Calculated properties

Compound  Space group  System  Method  Remark  Result
NbIBr3  C2/m  -  r2SCAN  -  net spin moment 0.00 μB per atom
Co2Mn2N  P4/mmm  -  r2SCAN  -  net spin moment 2.12 μB per atom
Tc2OsRh2  R3m  -  r2SCAN  -  formation enthalpy -0.09 eV/atom
Lu13Ni6  Im-3  -  r2SCAN  -  maximum local moment m_max 0.47 μ_B; volume magnetization μ0M 0.05 T; Fermi-level spin polarization magnitude 47 %; energy by which FM order is favored over the best competing order 28 meV per magnetic atom
Ag3BiS3  P-1  -  r2SCAN+D4  -  density ρ 6.85 g/cc
NbFeSr2O6  Fm-3m  -  HSE06  -  calculated smallest direct gap 3.55 eV
ordered K0.5Na0.5NiO2  C2/m  start: r²SCAN  G0W0@r2SCAN  -  fundamental gap from single-shot GW on top of r²SCAN 1.16 eV; G0W0/r2SCAN lowest spin-allowed direct bandgap 1.42 eV; CBM spin splitting (G0W0, r²SCAN starting point) 0.00 eV; energy separation between the spin-up and spin-down valence band maxima in single-shot GW starting from r2SCAN 0.00 eV
Cr2VSi6  I4/mmm  -  r2SCAN  -  density ρ 5.01 g/cc; atomization energy per atom 4.71 eV/atom; DOS at the Fermi level 0.287 per eV per atom
Ni5O6  C2/m  -  r2SCAN+U  -  formation enthalpy -1.08 eV/atom
Ga2Li5  R-3m  -  the RPA on formation and cohesion (on PBEsol's orbitals)  -  ACFDT-RPA formation energy -0.26 eV/atom; E_coh (RPA) 2.06 eV/atom
ZrCu4Ag  F-43m  -  the RPA on formation and cohesion (on PBEsol's orbitals)  from hcp Zr  ACFDT-RPA formation energy -0.17 eV/atom
CaCs2O2  Ibam  -  r2SCAN  -  cell volume per atom 24.7 Å3/atom